Calculated properties

1. AlCl3 on the chlorinated monoclinic HfO2(-111) slab, terminal Cl at 2.3 nm⁻² and bridging Cl at 6.9 nm⁻², adsorbed as the whole molecule, 0.76 per square nanometre: RPA@PBEsol//r2SCAN+rVV10 (remark: not checked against measurements; counts from the monomer, though the vapour can be largely dimers) energy of adsorption, negative when adsorption is favorable -0.87 eV